Calculated properties

| Crystal | System | Functional | Remark | Result |
|---|---|---|---|---|
| Si0.5Ge0.5 (100) (2×1) dimer-reconstructed surface, one H per dimer atom, with 1.6 extra O/nm² | recoil ejection of SiHO from the surface, kick along the outward normal to the group SiHO as a whole with ligands that it shared with its neighbours, which has 2 Si-Ge and 1 O-Si bonds to the surface and whose Si lies 1.36 Å below the highest atom, 1.22 nm² cell at 0 K | r2SCAN molecular dynamics | not checked against measurements; a weaker kick sends it skimming sideways, and might free it in the end; the threshold for a recoil of one of its atoms alone could be quite different | min. recoil energy required for ejection 10.0 eV; ratio of the recoil energy threshold to the removal energy with atoms held fixed 1.34 |
| S-substituted monoclinic HfO2(-111) (6.9 S/nm² on O sites, starting from the bare surface) | recoil ejection of HfS from the surface, kick along the outward normal to the group HfS as a whole with ligands that it shared with its neighbours, which has 4 Hf-S and 1 S-Hf bonds to the surface and whose Hf lies 1.21 Å below the highest atom, 1.31 nm² cell at 0 K | r2SCAN molecular dynamics | not checked against measurements; the threshold for a recoil of one of its atoms alone could be quite different | threshold recoil energy for ejection of Hf as HfS3 16.2 eV |